1. γ-InSe (R3m) with Sn on 3.12% of the In sites (5.3×10²⁰ cm⁻³), bulk layered crystal, periodic array of neutral dopants, site beside 3 Se and 1 In (in its layer's upper half, along z), at the undoped r2SCAN+rVV10 lattice, site symmetry m, no spin-orbit coupling: r2SCAN on r2SCAN+rVV10 geometries (remark: not checked against measurements; another form is close in energy, and other methods may prefer it; its carriers are neither clearly free nor bound; the conduction band edge is ill-defined) shift on doping of the lowest level into which the conduction band edge splits (majority spin) -0.303 eV, spectral weight of the lowest level into which the conduction band edge splits (majority spin) 54 %, shift on doping of the second-lowest level into which the conduction band edge splits (majority spin) 0.207 eV, spectral weight of the second-lowest level into which the conduction band edge splits (majority spin) 43 %